First-principles data

Q: What does r2SCAN and r2SCAN+rVV10 give for CaIn$_{2}$Se$_{4}$ in Cccm?
A: The maximum polar LO phonon wavenumber is 245 1/cm.